{"formula": "Nb3Au2", "sg": "I4/mmm", "case": "+2.4% biaxial strain in the (001) plane, other dimensions held", "xc": "PBEsol", "remark": "without LO-TO splitting", "highest phonon wavenumber at q = 0 (without LO–TO splitting) [cm^-1]": 233}
{"formula": "YZnGa₃", "sg": "I4mm", "xc": "AM05", "average volume per atom [Å3/atom]": 18}
{"formula": "BaIn2P2", "sg": "P63/mmc", "xc": "SCAN+rVV10", "formation enthalpy [eV/atom]": -0.7}
{"formula": "VRuPt₂", "sg": "P4/mmm", "case": "in the unit cell of VFePt₂", "xc": "r2SCAN+rVV10", "computed band gap [eV]": 0.0}
{"formula": "In2S2BrI", "sg": "Cm", "xc": "r2SCAN+D3(BJ)", "remark": "doubtful", "hole effective mass (harmonic mean over directions) [m_0]": 0.803}
{"formula": "InGaPSb", "sg": "Pmm2", "xc": "PBEsol", "average volume per atom [Å3/atom]": 27}
{"formula": "Na3VS3Se", "sg": "R3m", "xc": "r2SCAN", "remark": "doubtful", "hole effective mass (harmonic mean over directions) [m_0]": 5.014}
{"formula": "Ag₄SrAs₂", "sg": "R3̄m", "xc": "PBEsol", "formation enthalpy [eV/atom]": -0.3}
{"formula": "BaSrCa₂O₂Se₂", "sg": "P3m1", "xc": "TASK", "hole effective mass (harmonic mean over directions) [m_0]": 1.565}
{"formula": "Ti5In", "sg": "P-62m", "case": "+0.5% biaxial strain in the (0001) plane", "xc": "r2SCAN", "computed band gap [eV]": 0.0}
{"formula": "Co₃PtN", "sg": "Pm3̄m", "xc": "r2SCAN", "density [g/cm^3]": 11.77, "avg. NN distance r_NN [angstrom]": 2.052, "lattice parameter a [angstrom]": 3.790, "Pt-site bond length averaged over the 12 nearest neighbours [angstrom]": 2.680}
{"formula": "TiPtS₃Se", "sg": "P3m1", "case": "+0.8% equibiaxial strain in (0001)", "xc": "HISS+SOC", "computed minimum direct band gap [eV]": 0.927}
{"formula": "Sc3TiRh2", "sg": "P4mm", "xc": "PET-OMat-S (machine-learned potential)", "formation enthalpy [eV/atom]": -0.6}
{"formula": "InGaO₃", "sg": "Pcca", "case": "in the unit cell of BiGaO₃", "xc": "r2SCAN", "computed minimum direct band gap [eV]": 1.324, "measured": "unstrained InGaO3 (β-Ga2O3 type, C2/m): band gap = 3.3 eV (approximate)"}
{"formula": "KGaGeBrCl₅", "sg": "P1", "xc": "HSE12s", "computed band gap [eV]": 3.8}
{"formula": "VMnGa", "sg": "I4mm", "case": "uniaxial strain ε = -1.5% along [001]", "xc": "r2SCAN", "remark": "without LO-TO splitting", "highest phonon wavenumber at q = 0 (without LO–TO splitting) [cm^-1]": 358}